{"compound": "one In adatom on free-standing monolayer 1H-MoS2 with two S vacancies, one per face at the closest possible separation, under 4% biaxial tensile strain", "system": "relaxed adsorbed position, 79 atoms per periodic cell of the sheet", "method": "r²SCAN+rVV10", "highest occupied molecular orbital (HOMO) energy with respect to the vacuum on the atom's side of the sheet [eV]": -5.55, "LUMO energy relative to the vacuum level on the atom's side [eV]": -4.96}
{"compound": "Al1 Ti1", "space_group": "P4/mmm, #123", "system": "L1₀ structure, [101] tensile loading, all other stress components relaxed", "method": "PBEsol", "true tensile stress σ at ε = 1% [GPa]": 1.85, "true tensile stress σ at ε = 2.5% [GPa]": 4.16, "true tensile stress σ at ε = 5% [GPa]": 7.44, "true tensile stress σ at ε = 7.5% [GPa]": 10.0, "true tensile stress σ at ε = 10% [GPa]": 11.9, "true tensile stress σ at ε = 12.5% [GPa]": 13.0}
{"compound": "GaN(0001), with OH on three in four of the top Ga atoms and H2O on the rest", "system": "Si atom (in Cl5Si2; bonded to 2 Cl and Si, and to O of the surface) of the adsorbed product of the step O-H* + Si2Cl6 → O-Si(SiCl3)Cl2* + HCl (SiCl3 = trichlorosilyl), coverage 0.95 per nm²", "method": "HSE06 ΔSCF on r²SCAN+rVV10 geometries", "remark": "not checked against measurements; the slab has an unscreened polarization field; the surface is metastable, as it has a lower form; the product may have lower forms", "Si 2p3/2 BE shift (reference: Si attached to Si and 3 Cl in Si2Cl6 vapor) [eV]": -2.00}
{"compound": "bare InAs(111)B-(2×2)", "system": "reaction As2(g) → As2* (adsorption of a growth species), 1.92 nm² supercell", "method": "RPBE//r²SCAN+rVV10", "remark": "not checked against measurements; a bond of the slab itself opens", "adsorption energy E_ads (negative if bound) [eV]": -0.06}
{"compound": "amorphous form of Ga2O3", "system": "O atom (bonded to 3 Ga; 2.79 Å from the defect) (the higher in coupling of 2 such) at an O vacancy holding one H (charge +1; as H on metal; the missing O was bonded to 3 Ga; nearest metals Ga at 1.9 Å, Ga at 2.2 Å, Ga at 2.2 Å, Ga at 3.2 Å and Ga at 3.4 Å)", "method": "r2SCAN", "remark": "such values missed their lab check; a learned potential made the glass", "¹⁷O QCC (C_Q) [MHz]": 6.46, "η (EFG)": 0.28}
{"compound": "trisilylamine adsorbed on bare bixbyite In2O3(111)", "system": "non-dissociative adsorption, θ = 0.56 nm⁻²", "method": "ωB97M-V//r²SCAN+rVV10", "remark": "not checked against measurements; at best metastable, as a reacted form is lower in r2SCAN+rVV10", "electronic adsorption energy ΔE_ads, exothermic negative [eV]": -1.47}
{"compound": "crystalline SiGe (F-43m) containing 6.25 S_Ge impurities per hundred Ge sites (1.5×10²¹ cm⁻³)", "system": "chemically ordered alloy, periodic neutral impurities, r2SCAN lattice of the undoped host, spin-orbit coupling neglected", "method": "r2SCAN", "remark": "not checked against measurements; its carriers are neither clearly free nor bound", "undoped-host L-valley offset EL − Ec [eV]": 0.421}
{"compound": "reaction NH3* + I* → NH2* + HI* on Al-terminated NiAl(100)", "method": "r²SCAN+rVV10//rev-vdW-DF2", "remark": "not checked against measurements", "ΔEr (each adsorbed species calculated separately) [eV]": 1.62}
{"compound": "adsorbate-free β-Si3N4(0001)", "system": "F atom (bonded to C, and to Si of the surface) of intact adsorbed CF4, surface coverage 0.67 nm⁻²", "method": "r²SCAN ΔSCF on r²SCAN+rVV10 geometries", "remark": "its lab check passed, but had no case like this; the surface is metastable, as it has a lower form; at best metastable, as a reacted form is lower", "F 1s binding energy (referenced to the vacuum level of the adsorbate-free surface, calibrated to one measured line) [eV]": 695.10}
{"compound": "fluorinated monoclinic HfO2(-111), with 18.3 F per nm²", "system": "band of the Hf-F stretch of F bonded to three Hf (mixed with the skeletal bend at Hf bonded to four F and three O; skeletal bend at Hf bonded to five F and three O; 3 modes per cell), 1.3 nm² cell", "method": "PBEsol", "d_avg of the bonds involved in the stretching mode [Å]": 2.217}
{"compound": "NO adsorbed on hydroxylated wurtzite ZnO(0001) with 5.6 bridging OH per nm²", "system": "non-dissociative adsorption, θ = 0.92 nm⁻²", "method": "r²SCAN+rVV10", "remark": "a self-trapped state could be lower; the gap nearly closes, so it's sensitive to the cell and method; the slab has an unscreened polarization field; a bond of the surface opens", "Ec^nl contribution to E_ads [eV]": -0.15, "ΔZPVE upon adsorption [eV]": 0.10, "maximum adsorbate vibrational wavenumber (harmonic approximation) [cm^-1]": 1531}
{"compound": "m-ZrO2", "system": "native O interstitial neighboring a Cl substitutional on O (O(i)–Cl(O)), q = -2, S = 1/2, 3-fold coordinated O site with a mean Zr–O distance of 2.09 Å, approximate C1 symmetry", "method": "PBEsol on HSE06 geometries", "total spin population on the Cl atoms [electrons]": 0.01, "total spin population on the O atoms [electrons]": 0.29, "total spin population on the Zr atoms [electrons]": 0.69}
{"compound": "interstitial H in amorphous In-Ga-Mg oxide (In:Ga:Mg = 1:1:1)", "system": "154-atom sample no. 3", "method": "DD-PBE0 + transition-state theory with r²SCAN prefactors", "remark": "a learned potential made the glass; the activation energy is too high, to judge by measurements on In-Ga-Zn oxides", "base-10 logarithm of the defect diffusivity in cm²/s at 100 °C, Fermi energy at the conduction band edge, with trapping at charge -1": -26.5, "base-10 logarithm of the defect diffusivity in cm²/s at 200 °C, Fermi energy at the conduction band edge, with trapping at charge -1": -21.0, "base-10 logarithm of the defect diffusivity in cm²/s at 300 °C, Fermi energy at the conduction band edge, with trapping at charge -1": -17.5, "base-10 logarithm of the defect diffusivity in cm²/s at 400 °C, Fermi energy at the conduction band edge, with trapping at charge -1": -15.0}
{"compound": "Si2 Zr1", "space_group": "Cmcm, #63", "system": "interstitial Co atom (Co(i))", "method": "r2SCAN", "partial charge on cobalt from Bader analysis [e]": -1.28, "local magnetic moment on Co [μ_B]": 0, "relaxation volume ΔV_rel [Å^3]": 7.6, "nearest Co–Si separation [Å]": 2.20}
{"compound": "4H-SiC", "space_group": "P63mc", "system": "Cl on C's site next to vanadium (V, which isn't a vacancy) on Si's site, on the quasi-cubic site of C and the quasi-cubic site of Si, net spin 2 μB at charge +2 and 3 μB at charge +1", "method": "HISS", "remark": "the spin is unsure; such values missed their lab check", "vertical emission energy for radiative electron capture at charge state +2 [eV]": 0.66, "E_opt (vertical), electron photoionization to the conduction band from charge +1 [eV]": 1.85, "vertical optical emission energy, defect to valence band, charge +1 before capture [eV]": 1.83, "E_abs for hole photoemission to the valence band from q = +2 (vertical) [eV]": 3.02}
{"compound": "amorphous In-Ga-Zn oxide (In:Ga:Zn = 4:1:1)", "system": "hydroxyl's O at interstitial H (charge -1; with two electrons trapped on metals)", "method": "HSE06 ΔSCF on r²SCAN geometries", "remark": "a learned potential made the glass; without the cell's charged background, about 0.2 eV higher per unit of positive charge; some sites may ionize in a larger cell; some sites aren't minima in HSE06; most sites include a lasting rearrangement of the glass; most sites are probably less stable than at charge +1", "average O 1s binding energy shift of 30 sites with respect to the O average in the defect-free film [eV]": 1.20, "O 1s BE shift vs. the defect-free film's O mean (lowest of 30 sites) [eV]": 0.40, "O 1s core-level binding energy shift relative to the O average in the defect-free film (maximum over 30 sites) [eV]": 2.78, "ΔEB(O 1s) relative to the O average in the defect-free film (mean of the 7 sites coordinated to 2 In) [eV]": 0.92, "mean core-level binding-energy shift ΔEB of O 1s (7 sites bonded to 2 In and 1 Zn, zero at the O average of the defect-free film) [eV]": 1.17, "ΔEB(O 1s) relative to the O average in the defect-free film (mean of the 7 sites coordinated to 3 In) [eV]": 1.25}
{"compound": "amorphous InGaZnO4 bearing OH, reconstructed and then loaded with 6.9 HCl per square nanometre", "system": "recoil ejection of ZnCl2 from the surface, individual trajectory after a 2.843 eV surface-normal kick toward the vacuum on ZnCl2 as a whole, linked to the slab by 2 Zn–Cl bonds, its Zn located 2.13 Å below the uppermost atom, 1.16 nm² cell at 0 K", "method": "r²SCAN molecular dynamics", "remark": "may be off, as the trajectory didn't conserve energy well; a learned potential made the glass", "kinetic energy of the ZnCl2 centre-of-mass motion normal to the surface after 343.3 fs [eV]": 0.34}
{"compound": "transfer of CO from Rh(acac)(CO)* to the surface, forming Rh(acac)* and CO*, on Rh(100)", "system": "acac: acetylacetonate", "method": "optB88-vdW//rev-vdW-DF2", "remark": "the same calculation in rev-vdW-DF2 missed its lab check", "intrinsic activation energy of the surface step, from the adsorbed reactant [eV]": 0.47}
{"compound": "diamond cubic Si", "space_group": "Fd-3m", "system": "Pt on Si's site next to interstitial Li, charge -1, spin 1, about Cs symmetry, nucleus: Si with 4 Si at 2.35 to 2.36 Å, 3.82 Å from the atom with the most spin, mean of 2 alike", "method": "PBEsol on HSE06 geometries", "remark": "the ground state is unsure; sensitive to the k-mesh", "spin density integrated over the atom's Voronoi cell [electrons]": 0.033}
{"compound": "alpha-Al2O3", "system": "Si substitutional on Al neighboring a Mg substitutional on Al (Si(Al)–Mg(Al)), charge -1, spin 1/2, about C1 symmetry, nucleus: Si with 3 O at 1.69 to 1.74 Å, part of the defect and with the most spin", "method": "HSE06", "remark": "this charge is never the stable one; the isotropic part lacks core polarization", "²⁹Si isotropic hyperfine coupling constant [MHz]": -2494, "²⁹Si anisotropic hyperfine parameter b (with A∥ = a + 2b) [MHz]": -48.4}
{"compound": "Si-site B at the coincidence heterointerface of CoSi2(111) (Si termination) with Ti(0001)", "system": "solute coverage 1 atom per 0.86 nm², 7:12 coincidence cell, 10.9° rotation, Ti strained -2.2% and -2.2%", "method": "RPBE", "remark": "not checked against measurements; an idealized interface, with no sites tried inside the Ti; the partner has distorted; may depend strongly on the coverage; the interface was relaxed in a higher electronic state", "energy of the solute at its most stable segregation site minus that on a substitutional site in bulk CoSi2 [eV]": -1.37}
{"compound": "amorphous SiO2 surface bearing 4.1 OH groups per nm²", "system": "reaction O-H* + O-ZnCl* → (O)2Zn* + HCl (later ligand exchange; following O-H* + ZnCl2 → O-ZnCl* + HCl; the grafted Zn is bonded to one O and one OH of the surface), 1.45 nm² supercell", "method": "RPBE//r²SCAN+rVV10", "remark": "r2SCAN+rVV10 missed its lab check on barriers; a lower path may exist; may be largely strain; one patch of a glass that a learned potential made; the saddle may be that of another motion", "E_act [eV]": 1.72, "energy barrier of the reverse surface reaction, from adsorbed products [eV]": 0.14, "overall reaction barrier, maximum energy rise from any state to a subsequent state, including product desorption [eV]": 1.75}
{"compound": "bare Ir(111)", "system": "Ni atom (in C3NiO3; bonded to 3 C, and to 3 Ir of the surface) of the adsorbed product of the step Ni(CO)4 → Ni(CO)3* + CO*, coverage 0.98 per nm²", "method": "r²SCAN on r²SCAN+rVV10 geometries", "remark": "the product may have lower forms", "Q_Bader of Ni (ground state) [e]": 0.43, "QTAIM charge of Ni in the presence of the core hole, including the hole's charge [e]": 0.52, "number of electrons gained by the adsorbate on core-hole formation from Bader analysis, which overestimates the charge transfer": 0.85}
{"compound": "A-type La2O3", "system": "C substitutional on O (C(O)), total magnetic moment 0 μB for q = +4 and 1 μB for q = +3, metastable configuration at q = +4", "method": "r²SCAN + one-dimensional multiphonon theory with HSE06 coupling", "remark": "one charge is never the lowest (negative U); the host also self-traps holes; the repulsion is overstated; such values missed their lab check badly, and real capture can be far faster", "hole-capture cross section of the +3 charge state at room temperature, direct multiphonon process [cm²]": 8.4e-21}